DFT results

Pb$_2$SnS$_2$Se in P3m1
functional: PET-OMat-S (machine-learned potential)
enthalpy of formation: -0.51 eV atom⁻¹

KAlSbH in R3m
functional: PBEsol
directionally averaged hole effective mass (harmonic mean): 0.261 mₑ
G$_{Hill}$: 16.01 GPa
polycrystalline Young's modulus (Hill): 40.24 GPa
C11: 65.59 GPa
C12: 23.39 GPa

In2GaP2As in C2
functional: PET-OMAD-S+D3(BJ) (machine-learned potential)
enthalpy of formation: -0.20 eV atom⁻¹

VCu3 in Pm-3m
functional: HSE06
average DOS within approximately ±0.2 eV of the Fermi level: 0.266 states/eV per atom
spin polarisation in the vicinity of the Fermi level: -24.41 %
G$_{Hill}$: 45.50 GPa
polycrystalline Young's modulus (Hill): 120.4 GPa
C11: 152.2 GPa
C12: 93.60 GPa

TiNbCr$_4$ in F-43m
functional: MACE-MPA-0 (machine-learned potential)
remark: without LO-TO splitting
highest-frequency Γ mode without LO–TO splitting: 313 cm⁻¹

MnCo$_2$Ga$_3$ in P4/mmm, -3.6% (110) biaxial strain
functional: r2SCAN
out-of-plane strain ε$_⊥$ for the (110) orientation: 2.550 %

Zr2Zn in I4/mmm
functional: TPSS
calculated energy gap: 0.00 eV

K2Li2SnTe4 in C222
functional: rev-vdW-DF2
enthalpy of formation: -0.77 eV atom⁻¹